DFT results

KGdS2 (space group R-3m), temperature: 300
functional: HSE06
remark: without scattering by spins
κ_L along the highest-κ_L direction (BTE, HSE06, 300 K): 4.85 W/(m K)
directionally averaged lattice thermal conductivity κ_L of the isotopically pure crystal at 300 K from the HSE06 phonon BTE: 3.97 W/(m K)
lattice contribution to the a-axis thermal conductivity at 300 K (HSE06 + BTE): 4.85 W/(m K)
HSE06 phonon thermal conductivity in the b direction at 300 K from Boltzmann transport theory: 4.85 W/(m K)
κ_L along c at 300 K (HSE06, phonon BTE): 2.06 W/(m K)

rhombohedral Pb4 S5 Sn1 (space group R-3m)
functional: r²SCAN
mass density: 7.01 g/cc
energy relative to the most stable decomposition products: 23 meV atom⁻¹
cohesive energy E_c: 3.54 eV atom⁻¹

tetragonal Bi2 O1 S2 (space group P4/nmm)
functional: derived from AMSET without the carriers' screening of phonons (r²SCAN's bands fitted to HSE06's, with spin-orbit coupling), and from the phonons' Boltzmann equation (r²SCAN+rVV10)
ZT_max (p-type, T = 600 K, κ_ph scaled from 300 K): 0.55

(10-10) hexagonal calcium monoaluminate surface (space group P6_322)
functional: r²SCAN
surface energy per unit area: 0.74 J m-2

trigonal Ba1 La2 O2 (space group P-3m1)
functional: r²SCAN
total magnetic moment per atom: 0.00 μ_B/atom

Ca3Fe2Hf2SiO12 (space group I41/acd)
functional: r²SCAN+U
E_form: -3.15 eV atom⁻¹

orthorhombic Lu1 Pd2 Si1 (space group Pnma)
functional: r²SCAN, from the Fermi surface
average plasma frequency ω_p: 2.66 eV

Mg2ZrO4 (space group P4122)
functional: r²SCANh
static dielectric constant κ: 11.4